{"compound": "Cl_i in low-density a-InGaZnO₄ (ρ = 5.53 g/cm³)", "system": "site optimized at q = -1 to chloride, Cl bound to Ga, In and In neighbors at 2.45, 2.65 and 2.98 Å respectively, εF at the CBM, Cl chemical potential from ½Cl₂", "method": "HSE06", "remark": "a learned potential made the glass; not checked against measurements; one site in one model", "defect formation energy E^f[X^q] for q = -1 [eV]": -1.32}
{"compound": "CH3CHC(O)CHCHCHC adsorbed on Rh(111)", "method": "r²SCAN+rVV10//rev-vdW-DF2", "remark": "the same calculation in rev-vdW-DF2 missed its lab check; the slab's lower magnetic state isn't used", "formation energy relative to CH₄(g), H₂O(g) and H₂(g) [eV]": 6.40}